orthorhombic Zr₂AuCu (space group Pmm2); r2SCAN; D(E) averaged from about 0.2 eV below to about 0.2 eV above EF 1.039 states/eV per atom; mean Fermi speed 2.786 10⁵ m/s; unscreened plasma energy averaged over polarisation directions 4.112 eV; (ρλ)_avg over directions 10.55 10⁻¹⁶ Ω m²
orthorhombic AlBAsSb (space group Pmm2); r2SCAN; D(E) averaged from about 0.2 eV below to about 0.2 eV above EF 0.034 states/eV per atom
tetragonal YAg₂In₄ (space group P4/mmm); PBEsol; D(E) averaged from about 0.2 eV below to about 0.2 eV above EF 0.392 states/eV per atom; polycrystalline shear modulus in the Voigt-Reuss-Hill approximation 32.53 GPa; VRH Young's modulus 84.71 GPa; elastic stiffness coefficient c11 111.8 GPa; elastic stiffness coefficient c12 46.84 GPa; elastic stiffness coefficient c13 52.42 GPa
rhombohedral AgIn₂ (space group R-3m); r2SCAN; D(E) averaged from about 0.2 eV below to about 0.2 eV above EF 0.378 states/eV per atom; mean Fermi speed 11.78 10⁵ m/s
cubic TiW (space group Fd-3m); OFR2; D(E) averaged from about 0.2 eV below to about 0.2 eV above EF 1.495 states/eV per atom; mean Fermi speed 4.028 10⁵ m/s
cubic Cs₂NaCaF₆ (space group Fm-3m), at a pressure of 6 GPa; r²SCAN+D3(BJ); D(E) averaged from about 0.2 eV below to about 0.2 eV above EF 1.777 states/eV per atom
cubic FePdNi₄ (space group F-43m); mBEEF; D(E) averaged from about 0.2 eV below to about 0.2 eV above EF 0.741 states/eV per atom; DOS spin polarization near EF -60.62 %; highest spin magnetic moment among all atomic sites 3.373 Bohr magnetons
orthorhombic InGa₂N₂As (space group Imm2), biaxially strained by +1.5% in the (001) plane, cell otherwise fixed; HSE06; D(E) averaged from about 0.2 eV below to about 0.2 eV above EF 0.075 states/eV per atom; E(ε) − E(0) 5.978 meV/atom; mean in-plane stress σ∥ (positive = tensile) 3.878 GPa